Simulation summary

Ca3Pd4Sn2 (space group C2/m, no. 12)
functional: r2SCAN
ħω_p (intraband, unscreened): 4.13 eV
lowest principal unscreened plasma frequency: 2.15 eV
lowest volume plasmon energy Ep: 11.04 eV
localized surface plasmon resonance quality factor −ε1/ε2 at 633 nm: 0.69
solar absorptance of an opaque sample: 40 %
visible light transmittance of a 10 nm film: 47 %